GaP, Mg(Ga)–Zn(Ga) center, charge -1, spin 1/2, about Cs symmetry, nucleus: P with 4 Ga at 2.36 to 2.37 Å, 7.54 Å from the atom with the most spin by r2SCAN on HSE06 geometries (remark: probably depends on the cell's size; the isotropic part lacks core polarization) → isotropic component of the phosphorus-31 hyperfine tensor 20.7 MHz, dipolar ³¹P hyperfine coupling T (A∥ = A_iso + 2T) 12.4 MHz
InP, Mg(In)–P(In) center, charge 0, spin 1/2, about C1 symmetry, nucleus: P with 1 P at 2.27 Å and 3 In at 2.61 to 2.65 Å, 4.05 Å from the atom with the most spin by DD-PBE0 on HSE06 geometries (remark: the isotropic part lacks core polarization) → isotropic component of the phosphorus-31 hyperfine tensor 118 MHz, dipolar ³¹P hyperfine coupling T (A∥ = A_iso + 2T) 20.7 MHz